Simulation summary

bare a-HfO₂, reaction HfCp(NMe2)3 → Hf(C5H5)(NMe2)2* + NMe2* (HfCp(NMe2)3 = (cyclopentadienyl)tris(dimethylamido)hafnium), 1.19 nm² cell | ωB97M-V//r²SCAN+rVV10 (remark: r2SCAN+rVV10 missed its lab check on barriers; one patch of a glass that a learned potential made) | E_TS − E(separated reactants) -3.22 eV